GeSi2N4 (Pm), -1% biaxial strain in the (100) plane by DFT (PBEsol) -> longest N bond length in the first coordination shell 1.831 Å, εzz (z normal to the (100) plane) 0.781 %
Cr2WMoN4 (Pmm2), +0.75% biaxial strain in the (001) plane by DFT (PBEsol) -> longest N bond length in the first coordination shell 2.156 Å, εzz (z normal to the (001) plane) -0.367 %
orthorhombic Ti4ZrN5 (Immm, no. 71) by DFT (r2SCAN) -> longest N bond length in the first coordination shell 2.228 Å
orthorhombic CrWNb2N4 (Amm2, no. 38), +1% biaxial strain in the (001) plane by DFT (PBEsol) -> longest N bond length in the first coordination shell 2.204 Å, εzz (z normal to the (001) plane) -0.543 %
B2NAs (C2/m), -3% biaxial strain in the (001) plane by rVV10 -> longest N bond length in the first coordination shell 1.511 Å, εzz (z normal to the (001) plane) 0.655 %
monoclinic TiZr3Hf2N6 (Cm, no. 8), +1.5% biaxial strain in the (001) plane by DFT (PBEsol) -> longest N bond length in the first coordination shell 2.318 Å, εzz (z normal to the (001) plane) -0.909 %
monoclinic Si5GeN8 (Cc, no. 9), +2% biaxial strain in the (001) plane by DFT (r2SCAN) -> longest N bond length in the first coordination shell 1.861 Å, εzz (z normal to the (001) plane) -1.038 %
triclinic SnMg4GeSi2N8 (P1, no. 1), -1% uniaxial strain along [001] by DFT (PBEsol) -> longest N bond length in the first coordination shell 2.109 Å, average lateral strain 0.327 %
orthorhombic Nb5Hf3N8 (Fmm2, no. 42), +1.5% biaxial strain in the (001) plane by DFT (PBEsol) -> longest N bond length in the first coordination shell 2.259 Å, εzz (z normal to the (001) plane) -0.917 %
monoclinic Nb2TaHfN4 (C2/m, no. 12), -2% uniaxial strain along [100] by DFT (PBE) -> longest N bond length in the first coordination shell 2.382 Å, average lateral strain 0.708 %
Si2N2O (Cmc21), at 10 GPa by DFT (PBE) -> longest N bond length in the first coordination shell 1.717 Å, volume change -8.465 %
orthorhombic WVN2 (Amm2, no. 38), +3% uniaxial strain along [001] by DFT (PBEsol) -> longest N bond length in the first coordination shell 2.168 Å, average lateral strain -0.554 %
orthorhombic ZnGeN2 (Pna21) by DFT (PBE) -> longest N bond length in the first coordination shell 2.065 Å
InAlN2 (Pna21) by DFT (r2SCAN) -> longest N bond length in the first coordination shell 1.903 Å
monoclinic AlInSc3N5 (Cm, no. 8), +1.2% biaxial strain in the (100) plane by DFT (r2SCAN) -> longest N bond length in the first coordination shell 2.399 Å, εzz (z normal to the (100) plane) -0.612 %
monoclinic Sn3GeSi2N8 (Pm, no. 6), -1% biaxial strain in the (100) plane by DFT (PBE) -> longest N bond length in the first coordination shell 2.084 Å, εzz (z normal to the (100) plane) 0.704 %
monoclinic AlB3N3P (Cm, no. 8), -1.5% uniaxial strain along [001] by DFT-LDA -> longest N bond length in the first coordination shell 1.614 Å, average lateral strain 0.207 %
ScIn2GaN4 (Cmmm), +0.75% uniaxial strain along [001] by DFT (PBE) -> longest N bond length in the first coordination shell 2.394 Å, average lateral strain -0.232 %
monoclinic AlIn5N6 (Cm, no. 8), +1.5% uniaxial strain along [100] by DFT (PBEsol) -> longest N bond length in the first coordination shell 2.227 Å, average lateral strain -0.455 %
orthorhombic NbTaCN (Pmm2, no. 25), +1.2% biaxial strain in the (010) plane by DFT (PBEsol) -> longest N bond length in the first coordination shell 2.292 Å, εzz (z normal to the (010) plane) -0.654 %
orthorhombic lithium iron nitride (Ibam, no. 72), at 8 GPa by DFT (PBEsol) -> longest N bond length in the first coordination shell 2.065 Å, volume change -6.144 %
orthorhombic Nb4TaN5 (Amm2, no. 38), -1.6% biaxial strain in the (001) plane by DFT (r2SCAN) -> longest N bond length in the first coordination shell 2.243 Å, εzz (z normal to the (001) plane) 0.964 %
orthorhombic InSc3N4 (Cmmm, no. 65), +1.2% biaxial strain in the (001) plane by DFT (PBEsol) -> longest N bond length in the first coordination shell 2.361 Å, εzz (z normal to the (001) plane) -0.572 %
YScIn2N4 (Cm), +2% biaxial strain in the (100) plane by DFT (r2SCAN) -> longest N bond length in the first coordination shell 2.426 Å, εzz (z normal to the (100) plane) -1.029 %